First-principles data

- Ge (Fd-3m), ordered alloy with S on 1 of 16 Ge sites, neutral Ge15S cell of symmetry F-43m, in shear on (111) along [11-2], other stresses relaxed: r2SCAN (remark: on a k-mesh that may miss the band edges) theoretical energy gap between the highest occupied and lowest unoccupied states at 0% shear strain (vanishing if the guest species supplies carriers) 0.00 eV, theoretical energy gap between the highest occupied and lowest unoccupied states at 1.4% shear strain (vanishing if the guest species supplies carriers) 0.00 eV, theoretical energy gap between the highest occupied and lowest unoccupied states at 3.5% shear strain (vanishing if the guest species supplies carriers) 0.00 eV, theoretical energy gap between the highest occupied and lowest unoccupied states at 7% shear strain (vanishing if the guest species supplies carriers) 0.00 eV, theoretical energy gap between the highest occupied and lowest unoccupied states at 10.5% shear strain (vanishing if the guest species supplies carriers) 0.00 eV, theoretical energy gap between the highest occupied and lowest unoccupied states at 14% shear strain (vanishing if the guest species supplies carriers) 0.00 eV
- AlN (F-43m), in tension along [110], other stresses relaxed: r2SCAN (remark: on a coarse k-mesh that may miss the band edges) band gap at the r2SCAN maximum stress 3.24 eV
- InP (F-43m), ordered alloy with Ge on 1 of 8 In sites, neutral In7GeP8 cell of symmetry F-43m, in tension along [111], other stresses relaxed: HSE06 on r2SCAN geometries (remark: on a coarse k-mesh that may miss the band edges) HOMO–LUMO gap at the maximum r2SCAN stress (zero if the dopant introduces carriers) 0.00 eV